- triclinic C18H20CuN6O14 (space group P-1, No. 2): r2SCAN+rVV10 site moments (Cu) 0.68 μB
- Na3ThPa2Te6 (space group P-1): r2SCAN+rVV10 site moments (Th) 0.36 μB